Simulation summary

At the r2SCAN+rVV10 level, Fe4 Na5 O8 (P1) shows a computed least direct gap of 0.23 eV. At the HSE06 level, K3Ag2Te2Cl (R-3m) shows a computed least direct gap of 1.61 eV. According to HSE06, half-Heusler TiIrAs (F-43m) has a computed least direct gap of 1.55 eV. According to r2SCAN+U, manganous oxide (P6_3/mmc) has a computed least direct gap of 2.20 eV.